RuNbO4 (ruthenium niobium oxide) (No. 12), NSP calculation
functional: r2SCAN
volume: 11.1 Å³/atom

GaV2MoO6 (gallium vanadium molybdenum oxide) (No. 146)
functional: r2SCAN
volume: 10.3 Å³/atom

Nb-Fe-Al compound Nb3Fe8Al (No. 156)
functional: r2SCAN
volume: 13.5 Å³/atom

Sr3B2S6 (No. 15)
functional: HSE06
calculated least direct gap: 3.35 eV
calculated band gap with spin-orbit coupling: 3.30 eV

K2Se2 (P-62m)
functional: r2SCAN
volume: 34.8 Å³/atom

Zn2GeSiP4 (No. 82)
functional: HSE06
calculated band gap: 1.87 eV

SrMg2(PO4)2 (No. 147)
functional: AFQMC on cohesion (with the RPA's size correction)
cohesive energy by AFQMC: 5.56 eV per atom
share of the cohesive energy that comes from correlation: 32 %

CaSnSe2 (calcium tin selenide) (No. 166)
functional: r2SCAN+rVV10
density: 4.91 g/cm³
energy above competing phases: 73 meV/atom
cohesive energy: 4.11 eV/atom